We ran RPBE//r2SCAN+rVV10 on the reaction C2H5* → C2H5(g) (desorption of a radical) at a surface Al atom on otherwise clean (110)-oriented AlAs surface (with a bare neighbouring As atom, 1.36 nm² surface cell) (remark: not checked against measurements) and found that its desorption energy is 0.87 eV.